DFT results

Ni3CoGe4 in Pm was studied in DFT-r2SCAN, where its elastic shear modulus equals 76 GPa and its elastic modulus equals 195 GPa.
Within DFT-r2SCAN, Ta4Mn4La5Sr3O24 in P1 is found to have an elastic shear modulus of 63 GPa and an elastic modulus of 165 GPa.
HfMgGd2O6 in P21/m was studied in DFT-r2SCAN, where its elastic shear modulus equals 84 GPa and its elastic modulus equals 215 GPa.
Within DFT-r2SCAN, CsIr2O4 in P21/m is found to have an elastic shear modulus of 29 GPa and an elastic modulus of 79 GPa.
Within DFT-r2SCAN, Dy4O5Se in P-3m1 is found to have an elastic shear modulus of 60 GPa and an elastic modulus of 158 GPa.
Within r2SCAN+rVV10, Cd3Pd2 in Immm is found to have an elastic shear modulus of 28 GPa and an elastic modulus of 77 GPa.
Zn4Sb2Te3 in P2221 was studied in r2SCAN+rVV10, where its elastic shear modulus equals 23 GPa and its elastic modulus equals 59 GPa.
Ag2Pt2Ti2O9 in P-3c1 was studied in DFT-r2SCAN, where its elastic shear modulus equals 23 GPa and its elastic modulus equals 65 GPa.